Simulation summary

According to DFT (LDA), t-ZrO₂:Mg (P42/nmc) with 6.25% Mg on the cation sublattice and 3.12% charge-compensating V_O on the O sublattice (stress-free, one quasi-random Zr30Mg2O62 cell) (remark: the same calculation in r2SCAN+rVV10 missed its lab check) has a mean static permittivity (at fixed strain) of 36.2, a lowest principal static permittivity (at fixed strain) of 22.0, a middle principal static permittivity (at fixed strain) of 41.3 and a highest principal static permittivity (at fixed strain) of 45.4.

At the DFT-r2SCAN level, ZrO₂ in the tetragonal P42/nmc phase with 6.25% silicon substitution on the cation sublattice (stress-free, one quasi-random Zr30Si2O64 cell) (remark: the same calculation in r2SCAN+rVV10 missed its lab check; the tetragonal cell is distorted, and is tetragonal only on average) shows a mean static permittivity (at fixed strain) of 48.2, a lowest principal static permittivity (at fixed strain) of 20.0, a middle principal static permittivity (at fixed strain) of 49.6 and a highest principal static permittivity (at fixed strain) of 75.1.

At the DFT (LDA) level, TiO₂:Al (rutile, 2 Al_Ti + 1 V_O in 8 f.u.) (lowest arrangement found, (101) film clamped to the lattice of MoO2, space group P1, the ideal rutile cell's axes, single domain at 0 K and fixed strain) (remark: the same calculation in r2SCAN+rVV10 missed its lab check; the cell is polar, so this may be a frozen ferroelectric's response; undoped rutile TiO2 comes out much too soft) shows a mean static permittivity of 56.9, a static permittivity normal to the film of 66.7, a static permittivity along a of 32.1, a static permittivity along b of 36.7 and a static permittivity along c of 102.

According to r2SCAN+rVV10, monoclinic (P21/c) Hf0.5Zr0.5O2 with Ge on 6.25% of the cation sites (stress-free, one quasi-random Hf15Zr15Ge2O64 cell) has a mean static permittivity (at fixed strain) of 18.6, a lowest principal static permittivity (at fixed strain) of 15.6, a middle principal static permittivity (at fixed strain) of 19.1 and a highest principal static permittivity (at fixed strain) of 21.1.

According to r2SCAN+rVV10 with PBEsol's Born charges and ε∞, Zr-doped anatase TiO₂ (1 Zr replacing Ti per 8 f.u.) ((101) film at -2% biaxial strain, space group Cm, the ideal anatase cell's axes, single domain at 0 K and fixed strain) (remark: this method missed its lab check; the cell is polar, so this may be a frozen ferroelectric's response) has a mean static permittivity of 43.8, a static permittivity normal to the film of 65.0, a static permittivity along a of 62.1, a static permittivity along b of 43.7 and a static permittivity along c of 25.6.

According to DFT-PBEsol, Zr-doped Sr₄Ti₃O₁₀ (Ruddlesden-Popper phase, 1 Ti replaced per 2 formula units) (stress-free, space group C2/m, the ideal Ruddlesden-Popper cell's axes a ≤ b, single domain at 0 K and fixed strain) (remark: the same calculation in r2SCAN+rVV10 missed its lab check) has a mean static permittivity of 192, a static permittivity along a of 262, a static permittivity along b of 264 and a static permittivity along c of 50.4.

At the r2SCAN+rVV10 with PBEsol's Born charges and ε∞ level, Al-doped, O-deficient anatase TiO₂ (2 Al_Ti + 1 V_O in 8 f.u.) (lowest arrangement found, (001) film at +2% biaxial strain, space group P-1, the ideal anatase cell's axes a ≤ b, single domain at 0 K and fixed strain) (remark: this method missed its lab check) shows a mean static permittivity of 18.4, a static permittivity normal to the film of 17.4, a static permittivity along a of 16.4, a static permittivity along b of 21.5 and a static permittivity along c of 17.4.

According to r2SCAN+rVV10 with PBEsol's Born charges and ε∞, the anatase polymorph of TiO₂ with substitution of 1 Ti by P and 1 O by N in every 8 formula units (lowest arrangement found, stress-free, space group P1, the ideal anatase cell's axes a ≤ b, single domain at 0 K and fixed strain) (remark: this method missed its lab check; the cell is polar, so this may be a frozen ferroelectric's response) has a mean static permittivity of 40.2, a static permittivity along a of 45.2, a static permittivity along b of 53.8 and a static permittivity along c of 21.7.

According to DFT (LDA), ZrO₂ in the polar orthorhombic Pca2_1 structure with La replacing 6.25% and Si replacing 3.12% of the cations, charge-balanced by vacancies on 1.56% of the O sites (stress-free, one quasi-random Zr29La2SiO63 cell) (remark: the polar phase is strongly distorted; the cell is held, and may deform if free) has a mean static permittivity (at fixed strain) of 33.6, a static permittivity along the long axis a (at fixed strain) of 27.5, a static permittivity along b (at fixed strain) of 29.9 and a static permittivity along the polar axis c (at fixed strain) of 43.4.

At the r2SCAN+rVV10 level, Ti-substituted Pca2₁ HfO₂, 12.5% of cation sites ((001) film at -2% biaxial strain, one quasi-random Hf28Ti4O64 cell) (remark: not checked against measurements) shows a mean static permittivity (at fixed strain) of 22.5, a static permittivity normal to the film (at fixed strain) of 23.5, a mean optical permittivity of 5.03, a static permittivity along the long axis a (at fixed strain) of 20.3, a static permittivity along b (at fixed strain) of 23.8 and a static permittivity along the polar axis c (at fixed strain) of 23.5.

At the r2SCAN+rVV10 level, t-Hf₀.₅Zr₀.₅O₂:Ba (P42/nmc) with 3.12% Ba on the cation sublattice and 1.56% charge-compensating V_O on the O sublattice (clamped to the polar phase's (001) plane at -3% biaxial strain, in its own lowest orientation, one quasi-random Zr16Hf15BaO63 cell) (remark: this method missed its lab check; the tetragonal cell is distorted, and is tetragonal only on average) shows a mean static permittivity (at fixed strain) of 27.7, a static permittivity normal to the film (at fixed strain, with its fourfold axis along the film's normal) of 19.6, a lowest principal static permittivity (at fixed strain) of 19.6, a middle principal static permittivity (at fixed strain) of 30.3 and a highest principal static permittivity (at fixed strain) of 33.1.

According to DFT (LDA), polar orthorhombic (Pca21) ZrO2 with La on 6.25% of the cation sites, Ge on 3.12% of the cation sites and compensating vacancies on 1.56% of the O sites (stress-free, one quasi-random Zr29La2GeO63 cell) has a mean static permittivity (at fixed strain) of 29.8, a static permittivity along the long axis a (at fixed strain) of 24.5, a static permittivity along b (at fixed strain) of 29.0 and a static permittivity along the polar axis c (at fixed strain) of 35.8.

At the r2SCAN+rVV10 level, t-HfO₂:Er (P42/nmc) with 6.25% Er on the cation sublattice and 1.56% charge-compensating V_O on the O sublattice (clamped to the polar phase's (111) plane at -2% biaxial strain, in its own lowest orientation, one quasi-random Hf30Er2O63 cell) (remark: this method missed its lab check; the tetragonal cell is distorted, and is tetragonal only on average) shows a mean static permittivity (at fixed strain) of 29.3, a static permittivity normal to the film (at fixed strain, with its fourfold axis at about 55° to the film's normal) of 27.9, a lowest principal static permittivity (at fixed strain) of 18.4, a middle principal static permittivity (at fixed strain) of 32.7 and a highest principal static permittivity (at fixed strain) of 36.9.

According to DFT (LDA), polar orthorhombic (Pca21) Hf₀.₂₅Zr₀.₇₅O₂ with Ca on 3.12% of the cation sites and compensating vacancies on 1.56% of the O sites (stress-free, one quasi-random Zr24Hf7CaO63 cell) has a mean static permittivity (at fixed strain) of 23.9, a static permittivity along the long axis a (at fixed strain) of 20.6, a static permittivity along b (at fixed strain) of 25.4 and a static permittivity along the polar axis c (at fixed strain) of 25.7.

At the r2SCAN+rVV10 level, Hf₀.₅Zr₀.₅O₂ in the tetragonal P42/nmc phase with 6.25% cerium substitution on the cation sublattice (clamped to the polar phase's (111) plane at +2% biaxial strain, in its own lowest orientation, one quasi-random Hf15Zr15Ce2O64 cell) (remark: this method missed its lab check; the tetragonal cell is distorted, and is tetragonal only on average) shows a mean static permittivity (at fixed strain) of 29.2, a static permittivity normal to the film (at fixed strain, with its fourfold axis at about 55° to the film's normal) of 26.1, a lowest principal static permittivity (at fixed strain) of 19.6, a middle principal static permittivity (at fixed strain) of 30.4 and a highest principal static permittivity (at fixed strain) of 37.6.

According to DFT-r2SCAN, Hf₀.₅Zr₀.₅O₂ in the tetragonal P42/nmc phase with 6.25% titanium substitution on the cation sublattice (clamped to the polar phase's (111) plane at -2% biaxial strain, in its own lowest orientation, one quasi-random Hf15Zr15Ti2O64 cell) (remark: the same calculation in r2SCAN+rVV10 missed its lab check; the tetragonal cell is distorted, and is tetragonal only on average) has a mean static permittivity (at fixed strain) of 26.2, a static permittivity normal to the film (at fixed strain, with its fourfold axis at about 55° to the film's normal) of 22.4, a lowest principal static permittivity (at fixed strain) of 18.0, a middle principal static permittivity (at fixed strain) of 24.8 and a highest principal static permittivity (at fixed strain) of 35.7.

At the DFT-HSE06 level, Pca2₁ HfO₂ with 3.12% V on cation sites and 1.56% N on anion sites (stress-free, one quasi-random Hf31VO63N cell) shows a mean static permittivity (at fixed strain) of 21.6, a static permittivity along the long axis a (at fixed strain) of 19.0, a static permittivity along b (at fixed strain) of 23.2 and a static permittivity along the polar axis c (at fixed strain) of 22.8.

At the DFT-r2SCAN level, Ce-substituted Pca2₁ HfO₂, 12.5% of cation sites ((111) film at -2% biaxial strain, one quasi-random Hf28Ce4O64 cell) (remark: not checked against measurements) shows a mean static permittivity (at fixed strain) of 23.4, a static permittivity normal to the film (at fixed strain) of 25.0, a mean optical permittivity of 5.01, a static permittivity along the long axis a (at fixed strain) of 20.4, a static permittivity along b (at fixed strain) of 24.5 and a static permittivity along the polar axis c (at fixed strain) of 25.2.

According to DFT (LDA), SrTiO₃ in its perovskite form (stress-free, space group I4/mcm, pseudocubic axes a ≤ b ≤ c, single domain at 0 K and fixed strain) (remark: the same calculation in r2SCAN+rVV10 missed its lab check; functionals disagree on whether it's polar; the soft mode is very sensitive to the pseudopotentials; omits the quantum motion that keeps real SrTiO3 non-polar) has a mean static permittivity of 650, a static permittivity along a of 730, a static permittivity along b of 730 and a static permittivity along c of 500.

According to r2SCAN+rVV10, Mg-substituted m-phase HfO₂ (P21/c) with a Mg cation fraction of 3.12% and a compensating O-vacancy fraction of 1.56% (clamped to the polar phase's (001) plane at -3% biaxial strain, in its own lowest orientation, one quasi-random Hf31MgO63 cell) (remark: not checked against measurements) has a mean static permittivity (at fixed strain) of 16.0, a static permittivity normal to the film (at fixed strain, with its long axis along the film's normal and its twofold axis in the film's plane) of 14.2, a mean optical permittivity of 4.56, a lowest principal static permittivity (at fixed strain) of 13.7, a middle principal static permittivity (at fixed strain) of 16.7 and a highest principal static permittivity (at fixed strain) of 17.7.

At the r2SCAN+rVV10 level, t-ZrO₂:Pb (P42/nmc) with 3.12% Pb on the cation sublattice and 1.56% charge-compensating V_O on the O sublattice (stress-free, one quasi-random Zr31PbO63 cell) (remark: this method missed its lab check; functionals disagree widely) shows a mean static permittivity (at fixed strain) of 52.6, a lowest principal static permittivity (at fixed strain) of 19.7, a middle principal static permittivity (at fixed strain) of 69.0 and a highest principal static permittivity (at fixed strain) of 69.1.

According to r2SCAN+rVV10, polar orthorhombic (Pca21) HfO₂ with Sr on 6.25% of the cation sites and compensating vacancies on 3.12% of the O sites ((111) film at 0% biaxial strain, one quasi-random Hf30Sr2O62 cell) (remark: not checked against measurements) has a mean static permittivity (at fixed strain) of 21.2, a static permittivity normal to the film (at fixed strain) of 22.0, a mean optical permittivity of 4.62, a static permittivity along the long axis a (at fixed strain) of 19.5, a static permittivity along b (at fixed strain) of 21.6 and a static permittivity along the polar axis c (at fixed strain) of 22.5.

At the DFT-PBEsol level, polar orthorhombic (Pca21) Hf0.5Zr0.5O2 with Al on 6.25% of the cation sites, Ga on 6.25% of the cation sites and compensating vacancies on 3.12% of the O sites (stress-free, one quasi-random Hf14Zr14Al2Ga2O62 cell) (remark: the polar phase is strongly distorted) shows a mean static permittivity (at fixed strain) of 25.3, a static permittivity along the long axis a (at fixed strain) of 21.0, a static permittivity along b (at fixed strain) of 26.3 and a static permittivity along the polar axis c (at fixed strain) of 28.6.

According to DFT (LDA), (La, Sc) co-doped Ruddlesden-Popper Sr₃Ti₂O₇ (1 La on Sr sites and 1 Sc on Ti sites per 2 formula units) (lowest arrangement found, stress-free, space group P1, the ideal Ruddlesden-Popper cell's axes a ≤ b, single domain at 0 K and fixed strain) (remark: the same calculation in r2SCAN+rVV10 missed its lab check; the cell is polar, so this may be a frozen ferroelectric's response) has a mean static permittivity of 50.6, a static permittivity along a of 72.4, a static permittivity along b of 55.6 and a static permittivity along c of 23.8.